Calculated properties

r2SCAN+rVV10 run on CoIrNi2Cu8 intermetallic (space group I4/mmm) finished: formation energy = 0.06 eV per atom
WC run on scandium aluminum gallium nitride Sc6AlGaN2 (space group Fm-3m) finished: density of states N(E) averaged over approximately EF ± 0.4 eV = 0.446 states/eV per atom
HSE06 hybrid DFT run on hafnium zirconium titanium silicide HfZrTi2Si4 (space group Pm) finished: formation energy = -0.88 eV per atom
PET-OMAD-S (machine-learned potential) run on lead silicide PbSi5 (space group Imm2) finished: formation energy = 0.18 eV per atom
PET-OMat-S+D3(BJ) (machine-learned potential) run on SbNO (space group P32) finished: volume per atom = 15.9 Å³/atom
HSE12s run on L12 MnPt3, under biaxial strain of +2% in the (111) plane finished: theoretical VBM–CBM gap = 0.00 eV
PET-OMat-S (machine-learned potential) run on TiRuIrAl intermetallic (space group F-43m) finished: shear modulus (VRH average) = 121.0 GPa, E_Hill = 306.0 GPa, elastic tensor component C11 = 388.3 GPa, elastic tensor component C12 = 130.2 GPa, elastic tensor component C44 = 116.0 GPa, Hill-averaged Poisson ratio = 0.264
SCAN+rVV10 run on NiGe (space group P4/nmm), -3% biaxial strain in the (110) plane finished: density of states N(E) averaged over approximately EF ± 0.2 eV = 0.295 states/eV per atom, ⟨vF⟩ = 6.124 10⁵ m/s, E_strained − E_unstrained = 31.54 meV atom⁻¹, mean in-plane stress σ∥ (positive = tensile) = -14.57 GPa